| crystal | system | method | remark | result |
|---|---|---|---|---|
| gas-phase dissociative electron attachment e⁻ + CoCp(CO)2 → Co(CO)2 + Cp⁻ | - | ωB97M-V//ωB97X-D3(BJ) | not checked against measurements; unsure, as CCSD(T) disagrees | thermochemical threshold energy at 0 K 1.55 eV |
| diamond cubic Si | Sb-Zn pair (Sb_Si–Zn_Si), charge 0, spin 1/2, about Cs symmetry, nucleus: Si with 4 Si at 2.36 to 2.37 Å, 2.36 Å from the atom with the most spin, mean of 2 alike | DFT-HSE06 | probably depends on the cell's size; the isotropic part lacks core polarization | isotropic ²⁹Si hyperfine coupling a -5.87 MHz; axial ²⁹Si hyperfine coupling b (A∥ = a + 2b) -4.93 MHz |
| second transition state in the aqueous cleavage of the Si-F bond of Si(OH)F2-F by water (helped by HF) | 3 further explicit waters, etchant at 1 mol/L, associative path; at this point: H transfer | B3LYP-D4/C-PCM | - | Si-F distance (bond to the leaving group) 1.685 Å; magnitude of the imaginary frequency 380 cm-1 |
| β-Si3N4(0001) with 6.0 Cl and 6.0 NH per nm² | - | r2SCAN on r2SCAN+rVV10 geometries | - | electronic dielectric constant (in the middle of a thin slab, along its normal) 4.1 |
| the reaction SiF2I* → SiF2* + I* on Si/Ti-terminated C54-TiSi2(131) (axes a < b < c) | - | r2SCAN+rVV10//rev-vdW-DF2 | not checked against measurements | reaction energy (each species adsorbed separately) -0.60 eV |
| m-Hf0.5Zr0.5O2 (111) slab in vacuum (P21/c, 5 cation layers) | interleaved Hf and Zr planes, both faces modified with 2 NH-for-O replacement(s) each per 49 Å² cell | one-shot HSE06 on r2SCAN+rVV10 orbitals and geometries | not checked against measurements; sensitive to the arrangement of H | change in ionisation energy from the bare film (from the bulk band edge, mean of both faces) -0.97 eV |
| a-InGaZnO (In:Ga:Zn = 5:1:6) | Zn atom (bonded to 4 O; 3.83 Å from the defect) at an O vacancy (charge +2; the missing O was bonded to 2 In and 2 Zn; nearest metals Zn at 2.0 Å, Zn at 2.4 Å, In at 2.4 Å, In at 2.7 Å and Zn at 3.0 Å) | HSE06 on r2SCAN geometries | such values missed their lab check; a learned potential made the glass | quadrupole coupling C_Q of ⁶⁷Zn -17.1 MHz |
| cleavage of chain-like *C6 into *CCCCC and *C on the Al-terminated (110) facet of Al3Ti | chain-C6: a chain of bare carbon atoms | rev-vdW-DF2 | not checked against measurements | reaction energy (each species adsorbed separately) 0.30 eV |